DFT results

InGaPAs (P3m1) was studied in PBE, where its volume equals 25.2 Å³/atom.
Within r²SCAN, tetragonal ordered GeS0.5Te0.5 (P4/nmm, no. 129) (at 3 GPa) (remark: doubtful) is found to have a density of states within about 0.2 eV of the Fermi level of 0.038 states/eV per atom.
Within r²SCAN, Ga4AlNP4 (R3m) is found to have a volume of 18.2 Å³/atom.
Si5C3 (P-43m) (+3% biaxial strain in the (001) plane) was studied in Tersoff (force field), where its volume equals 12.8 Å³/atom.
Within PBEsol, orthorhombic magnesium niobate (MgNb2O6) (Cmmm, no. 65) (remark: doubtful) is found to have a mean electron mass of 0.98 m_e.
zinc-blende GaN (F-43m) (+1% biaxial strain in the (110) plane) was studied in r²SCAN, where its mean electron mass equals 0.17 m_e. In experiments on unstrained GaN (zincblende, F-43m), the electron mass is 0.15 m_e.
Within Stillinger-Weber (force field), trigonal HgZn2S2Se (P3m1, no. 156) is found to have a bulk modulus of 77 GPa.
Within GFN1-xTB (tight binding), orthorhombic GeSi5 (Imm2, no. 44) (+1% [001] uniaxial strain) is found to have a lowest optical phonon at the zone centre (negative if imaginary) of 100.9 cm⁻¹.
Within PET-OMat-S (machine-learned potential), rhombohedral ordered Ga0.4Al0.6As0.8Sb0.2 (R3m, no. 160) ((10-10) in-plane biaxial strain of +2.4%) is found to have a volume of 25.8 Å³/atom.
Within LDA, monoclinic Be2NiAgAl2 (Pm, no. 6) (at 12 GPa) is found to have a calculated band gap of 0.00 eV.
Within r²SCAN, trigonal ordered Sn0.5Ge0.5TiO4 (P3, no. 143) (at 1.5 GPa) (remark: doubtful) is found to have a hole mass (harmonic mean over directions) of 3.299 m_e.
A two-dimensional crystal of ordered W0.25Mo0.75S2 (uniaxial ε = +4.5% along the shortest lattice translation) was studied in r²SCAN, where its transverse strain in the plane equals -1.188 %.